First-principles data

| compound | space group | theory | remark | result |
|---|---|---|---|---|
| LiAgF₄ | P2₁/c | r²SCAN | - | cell volume per atom 12.4 Å^3/atom |
| Cs₄Ni₃O₇ | C2 | r²SCAN+U | the magnetic order is undecided | maximum on-site magnetic moment 0.82 μB; μ_0M_s 0.08 T; E(lowest non-FM order) − E(FM) 0.1 meV per magnetic atom |